Computed values

TiN [Fm-3m], randomly placed N vacancies, 12.0 per 100 lattice sites, or 24% of the N sites / GGA-PBEsol / root-mean-square displacement of the atoms from their lattice sites: 0.06 Å / largest principal strain against the perfect crystal at equal volume (in any cell, uncertain by up to 2 points): 0.3 %
gas-phase reaction BiMe2(OMe) → BiMe2 + OMe / ωB97M-V//PBE0-D3(BJ) (remark: not checked against measurements) / bond dissociation enthalpy at 298 K: 243.9 kJ/mol / Gibbs energy of reaction at 298 K and 1 bar: 195 kJ/mol / Gibbs energy of reaction at 500 K and 1 bar: 161 kJ/mol / Gibbs energy of reaction at 700 K and 1 bar: 127 kJ/mol
gaseous Si3H8⁻, doublet, anion of: trisilane / ωB97X-D3(BJ) (remark: the ion is at best metastable) / Hirshfeld charge on the central Si atom: -0.08 e / Hirshfeld charge on each lone H on the central Si: -0.11 e / Hirshfeld charge on each silyl ligand: -0.35 e / Hirshfeld spin population on the central Si atom: 0.33 / Hirshfeld spin population on each lone H on the central Si: 0.01 / Hirshfeld spin population on each silyl ligand: 0.33
amorphous Si3N4 with 4.3×10¹⁴ cm⁻² NH2 and 4.3×10¹⁴ cm⁻² NH, reaction hexyne → C6H10* (in which the surface's Si-N bond parts; hexyne = 3-hexyne), surface cell area 1.16 nm², p = 10 Pa / transition-state theory on optB88-vdW//r2SCAN+rVV10 (remark: r2SCAN+rVV10 missed its lab check on sticking probabilities; its edge-sharing tetrahedra may be unusually reactive; one patch of a glass that a learned potential made; the adsorbed and transition states count from slightly different forms of the surface; the reference surface relaxed to a lower form; the slab has a lower form; the surface rearranged as it relaxed; with estimated vibrations) / log10 of the net rate per site in s⁻¹, ignoring competing reactions (150 °C): -14.1 / log10 of the net rate per site in s⁻¹, ignoring competing reactions (250 °C): -11.7 / log10 of the net rate per site in s⁻¹, ignoring competing reactions (350 °C): -10.0 / log10 of the net rate per site in s⁻¹, ignoring competing reactions (450 °C): -8.7
gaseous Ga(vinyl)2, name: divinylgallium / binary-encounter-Bethe (BEB) theory on Hartree-Fock orbitals with an ωB97M-V threshold (remark: not checked against measurements) / electron-impact ionization rate coefficient (Maxwellian electrons, kT = 2 eV): 7.9e-16 m³/s / electron-impact ionization rate coefficient (Maxwellian electrons, kT = 3 eV): 4.5e-15 m³/s / electron-impact ionization rate coefficient (Maxwellian electrons, kT = 5 eV): 2.3e-14 m³/s / electron-impact ionization rate coefficient (Maxwellian electrons, kT = 10 eV): 1e-13 m³/s
rutile O2Sn [P42/mnm], As interstitial (As(i)), in the energetically most favorable arrangement on its migration route / GGA-PBEsol (remark: depends on the cell's size; a rival form or path lies close; not checked against measurements) / lowest principal value of the elastic dipole (positive if it expands the crystal) (charge +3, Fermi level at the valence band top): 14.3 eV / middle principal value of the elastic dipole (positive if it expands the crystal) (charge +3, Fermi level at the valence band top): 15.8 eV / highest principal value of the elastic dipole (positive if it expands the crystal) (charge +3, Fermi level at the valence band top): 25.7 eV
cubic Ag [Fm-3m], substitutional Nb (Nb(Ag)) / RPBE (remark: the same calculation in PBEsol missed its lab check) / relaxation volume: 0.4 Å³ / slope of the formation energy with tensile biaxial strain in the (111) plane: -2 meV/% / slope of the formation energy with tensile strain under uniaxial stress along [100]: 0 meV/%
bare Cu(111) surface, Br atom (bonded to Ti, and to 2 Cu of the surface; one of 2 alike) of intact adsorbed TiBr4, surface coverage 1.14 nm⁻² / r2SCAN ΔSCF on r2SCAN+rVV10 geometries (remark: not checked against measurements) / core-level Br 3d5/2 binding-energy shift (relative to Br bonded to Ti in gaseous TiBr4, after adding the adsorbate-free surface's work function): -2.15 eV / initial-state part of the Br 3d5/2 shift (relative to Br bonded to Ti in gaseous TiBr4, after adding the adsorbate-free surface's work function): 0.23 eV / final-state (screening) part of the Br 3d5/2 shift (relative to Br bonded to Ti in gaseous TiBr4, after adding the adsorbate-free surface's work function): -2.38 eV
the fcc Ir(111) / D022 Al3Nb(112) junction, listed from the bottom up, matched at 13:3 surface cells, strained by up to 2.2%, each crystal's close-packed rows turned from the last one's by 21° / RPBE (remark: the same calculation in r2SCAN missed its lab check; an idealized interface) / work of adhesion (between the lower Ir and the upper Al3Nb): 3.63 J/m²
AlN(0001), with NH2 on three in four of the top Al atoms and NH3 on the rest, Cl atom (bonded to Zr; accepting an H bond from N; one of 4 alike) of intact adsorbed ZrCl4, coverage 1.00 per nm² / PBEsol ΔSCF on r2SCAN+rVV10 geometries (remark: not checked against measurements; the slab has an unscreened polarization field) / core-level Cl 2p3/2 binding-energy shift (relative to Cl bonded to Zr in gaseous ZrCl4): -4.38 eV
amorphous InGaZnO4 (cooled at 270 K/ps), O atom (bonded to 1 In and 2 Ga; 2.89 Å from the defect) at interstitial H (charge +1; as a hydroxyl; nearest metals Ga at 2.3 Å, Ga at 2.5 Å, In at 3.2 Å, Ga at 3.4 Å and In at 3.5 Å) / r²SCAN (remark: such values missed their lab check; a learned potential made the glass; includes a lasting rearrangement of the glass) / quadrupole coupling C_Q of ¹⁷O: 5.47 MHz / field-gradient asymmetry η: 0.64
bare Mo(110), reaction Ru(EtCp)2 → Ru(EtCp)* + EtCp* (Ru(EtCp)2 = bis(ethylcyclopentadienyl)ruthenium) at a full inhibitor layer of acetic acid (bound by AcOH → C2H3O* + O* + ½ H2; 3.9 per nm²), 1.54 nm² cell / rev-vdW-DF2//r2SCAN+rVV10 (remark: not checked against measurements; a product has no bond to the surface, and might desorb; its electronic state is in doubt) / reaction energy (from the separated reactants to the adsorbed products): 0.42 eV
gaseous MoOF⁻, anion of: fluorooxomolybdenum / ωB97M-V//ωB97X-D3(BJ) / ground-state spin multiplicity: 3
hexagonal Ru [P63/mmc], non-close-packed step running along [1-100] on the (0001) surface, unreconstructed monolayer-high steps modeled by a (1 1 -2 11) vicinal slab with 7.4 Å terraces, mean value for the two steps that alternate / GGA-PBEsol (remark: the same calculation in r2SCAN+rVV10 missed its lab check) / step formation energy per period: 1225 meV / step formation energy per length: 263.2 meV/Å
wurtzite GaN alloyed with Mg and Ge at 8.33% and 8.33% of the cation sites, respectively, zero pressure, one Ga40Mg4Ge4N48 SQS, single-domain state / GGA-PBEsol (remark: the same calculation in r2SCAN+rVV10 missed its lab check) / piezoelectric constant d33: 3.1 pm/V / piezoelectric constant d31: -1.6 pm/V / piezoelectric constant d15: -3.5 pm/V / piezoelectric constant d33,f of a clamped film (along c): 2.23 pm/V
reaction HI* → H* + I* on Al-terminated θ-CuAl2(001) precovered with 13.7 O per nm², simulation cell of 1.46 nm² in the surface plane / optB88-vdW//rev-vdW-DF2 (remark: not checked against measurements; the surface itself rearranges; the layer rearranges into a lower form than its reference; an adsorbed state may be short-lived; the layer has a lower arrangement that the search missed; may include a further rebuilding of the surface) / reaction energy (each species adsorbed separately): -2.78 eV
an isolated pair of neutral Xe and Tl atoms, lowest electronic state found, head-on collision, by centre-of-mass energy / scalar-relativistic PBE0 (remark: not checked against measurements) / distance of closest approach (at 300 eV): 1.055 Å / distance of closest approach (at 1000 eV): 0.789 Å / distance of closest approach (at 3000 eV): 0.578 Å
amorphous In-Zn oxide (In:Zn = 1:3), O atom (bonded to 1 In and 3 Zn; 3.72 Å from the defect) at interstitial H (charge -1; as a hydroxyl; nearest metals Zn at 2.4 Å, Zn at 2.4 Å, In at 2.5 Å, In at 2.6 Å and Zn at 3.4 Å) / HSE06 on r2SCAN geometries (remark: such values missed their lab check; a learned potential made the glass; it may ionize in a larger cell; metals trap two of the electrons, and in HSE06 such forms are almost never as stable as charge +1; the sign means little, as η is near 1) / quadrupole coupling C_Q of ¹⁷O: 1.45 MHz
rutile GeO2 [P42/mnm], F-on-O substitution (F(O)) / DD-RSH-CAM + a hydrogenic model with r2SCAN's band mass (remark: the host's gap may be too wide; this method missed its lab check) / transition level above valence band (+1/0): 5.21 eV / transition level below conduction band (+1/0): 0.02 eV
gaseous SiF3(OSiH3), name: trifluoro(siloxy)silane / binary-encounter-Bethe (BEB) theory on Hartree-Fock orbitals with an ωB97M-V threshold (remark: not checked against measurements) / electron-impact ionization rate coefficient (Maxwellian electrons, kT = 2 eV): 6.7e-17 m³/s / electron-impact ionization rate coefficient (Maxwellian electrons, kT = 3 eV): 7.8e-16 m³/s / electron-impact ionization rate coefficient (Maxwellian electrons, kT = 5 eV): 6.9e-15 m³/s / electron-impact ionization rate coefficient (Maxwellian electrons, kT = 10 eV): 4.7e-14 m³/s
diamond-cubic Ge [Fd-3m], Sn interstitial (Sn(i)), in the energetically most favorable arrangement on its migration route / r²SCAN (remark: a rival form or path lies close; this method missed its lab check) / relaxation volume (charge +2, Fermi level at the valence band top): 35.5 Å³ / relaxation volume (charge +2, Fermi level at the conduction band bottom): 50.4 Å³
interstitial Mo in amorphous TiO2, charge state q = +6, arithmetic mean over cells / r²SCAN (remark: not checked against measurements; a learned potential made the glass; a saddle is unconfirmed; a lower path may be missing) / barrier to migrate 10 Å from its lowest site: 5.70 eV
OH-terminated α-Al2O3(0001) with a bridging-OH coverage of 15.3 per nm², reaction O-H* + O-Co(C5H5)* → (O)2Co* + CpH (later ligand exchange; following O-H* + CoCp2 → O-Co(C5H5)* + CpH; the grafted Co is bonded to one O and two OH of the surface), 1.37 nm² slab cell / RPBE//r2SCAN+rVV10 (remark: not checked against measurements; the reference surface isn't in its lowest form; the surface rearranged as it relaxed) / desorption energy of the gaseous product: 0.87 eV
OH-terminated α-cristobalite SiO2(101) with 4.9 single Si-OH groups per nm², band of the antisymmetric Si-C stretch of CH3 bonded to Si (mixed with the skeletal bend at Si bonded to two C, Cl and O; rock of CH3 bonded to Si; one mode per cell) at the reacting site after the step O-H* + SiMe3Cl → O-SiMe2Cl* + CH4, lateral cell size 1.6 nm² / GGA-PBEsol (remark: not checked against measurements; the product may have lower forms; rough, from few k-points) / infrared intensity (per cell, summed over both in-plane directions): 110 km/mol
NH2/OH/NH-terminated amorphous Si2N2O (1.7, 3.4 and 3.4 groups/nm², respectively), reaction N-H* + SiCl4 → N-SiCl3* + HCl, surface cell area 1.18 nm², p = 10 Pa / transition-state theory on rev-vdW-DF2//r2SCAN+rVV10 (remark: this method missed its lab check on sticking probabilities; its edge-sharing tetrahedra may be unusually reactive; one patch of a glass that a learned potential made; the adsorbed by-product has given its proton to another atom; the slab has a lower form) / log10 of the net rate per site in s⁻¹, ignoring competing reactions (150 °C): -2.9 / log10 of the net rate per site in s⁻¹, ignoring competing reactions (250 °C): -2.5 / log10 of the net rate per site in s⁻¹, ignoring competing reactions (350 °C): -2.3 / log10 of the net rate per site in s⁻¹, ignoring competing reactions (450 °C): -2.0
gas-phase dissociative electron attachment e⁻ + GaMe2(acac) → GaMe(acac) + CH3⁻, acac: acetylacetonato / ωB97M-V//ωB97X-D3(BJ) (remark: not checked against measurements) / thermochemical threshold energy at 0 K: 3.33 eV
isolated system of one neutral aluminum atom and one neutral xenon atom, b = 0 trajectory on the lowest electronic state found, as a function of relative translational energy / scalar-relativistic ωB97M-V (remark: not checked against measurements) / distance of closest approach (at 1000 eV): 0.553 Å / distance of closest approach (at 3000 eV): 0.3698 Å
amorphous HfO2 surface with an OH density of 6.7 nm⁻², reaction HfCl4 → HfCl3* + Cl* at a full inhibitor layer of 3-hexyne (bound by hexyne + H* → C6H11*; 2.5 per nm²), surface cell area 1.19 nm², p = 10 Pa / transition-state theory on r2SCAN+rVV10 (remark: not checked against measurements; a lower path may exist; from a constrained structure, not a true saddle; includes a rearrangement of the surface; one patch of a glass that a learned potential made; the top may be a constrained point on the way into the layer; with estimated vibrations) / log10 of the prefactor of the reaction from the adsorbed state in s⁻¹ (250 °C): 12.9 / log10 of the rate constant of the reaction from the adsorbed state in s⁻¹ (250 °C): -3.0
amorphous In-Ga-Zn-O (In:Ga:Zn = 4:2:3), Zn atom (bonded to 3 O; to 4 O without the defect; 2.50 Å from the defect) at interstitial H (charge -1; as a hydroxyl; nearest metals Ga at 2.3 Å, Zn at 2.5 Å, Zn at 2.5 Å, Zn at 2.5 Å and Ga at 2.6 Å) / LAK on r2SCAN geometries (remark: such values missed their lab check; a learned potential made the glass; it may ionize in a larger cell; metals trap two of the electrons, and in HSE06 such forms are almost never as stable as charge +1; the sign means little, as η is near 1) / quadrupole coupling C_Q of ⁶⁷Zn: -13.1 MHz
isolated system of one neutral carbon atom and one neutral tantalum atom, lowest electronic state found, classical scattering, repulsive part of the potential, Ta projectile on a stationary C target, lab-frame energy / scalar-relativistic r2SCAN (remark: not checked against measurements) / nuclear stopping cross section (at 1607 eV): 480 eV Å² / nuclear stopping cross section (at 4820 eV): 878 eV Å² / nuclear stopping cross section (at 16065 eV): 1460 eV Å² / nuclear stopping cross section (at 48196 eV): 2060 eV Å²
aqueous cleavage of the Si-O bond of Si(OH)-O at a corner of the cube Si8O12, whose other corners bear H (a cluster model of SiO2) by HF, 3 extra explicit H2O, [etchant] = 1 M, associative pathway / B3LYP-D4/C-PCM (remark: this method missed its lab check) / Gibbs energy rise at 25 °C (between the two points that set ωB97M-V's barrier): 66.7 kJ/mol
bixbyite In2O3, Cr-on-In substitution (Cr(In)), C2-symmetric In site, charge +1, 2 unpaired electrons / r²SCAN / distance from Cr to O (the 3 nearest O): 1.91 Å / stretching force constant between Cr and O (the 3 nearest O): 4.2 eV/Å² / distance from Cr to O (the 4th nearest O): 1.92 Å / stretching force constant between Cr and O (the 4th nearest O): 4.0 eV/Å² / distance from Cr to O (the 5th to 6th nearest O): 2.12 Å / stretching force constant between Cr and O (the 5th to 6th nearest O): 0.5 eV/Å²